TASK predicts that a single oxygen vacancy with 2 extra H near the amorphous HfO2/amorphous SiO2 heterointerface (model 2) (0.3 Å from interface 1 on the amorphous HfO2 side) (remark: one site in one model; shallow levels aren't counted; the passivant doesn't stay bonded at the defect; includes a wider rearrangement of the stack; its depth differs with its charge) has a thermodynamically stable charge state with E_F at the valence band maximum of amorphous HfO2 of 4 e and a stable charge q with the Fermi energy at the amorphous HfO2 conduction-band edge of 0.00 e.
HSE06 hybrid DFT predicts that interstitial O near the interface of amorphous HfO2 on amorphous Al2O3 (0.1 Å into the amorphous Al2O3 from interface 2, bonded to 1 Al + 2 Hf + 1 O at charge 0, bonded to 1 Al + 2 Hf at charge -2) (remark: one site in one model; shallow levels aren't counted) has a thermodynamically stable charge state with E_F at the valence band maximum of amorphous HfO2 of 0.00 e and a stable charge q with the Fermi energy at the amorphous HfO2 conduction-band edge of -2 e.